r²SCAN run on LaScMgGe2 [I-4m2] finished: mean Bader atomic volume of lanthanum = 24.9 Å³, mean Bader atomic volume of scandium = 13.2 Å³, mean Bader atomic volume of magnesium = 7.0 Å³, mean Bader atomic volume of germanium = 34.6 Å³
r2SCAN+U+rVV10 run on Al2TiI2Br6 [C2/m] finished: mean combined spin moment of each Ti atom and the polarization it induces = 2 Bohr magnetons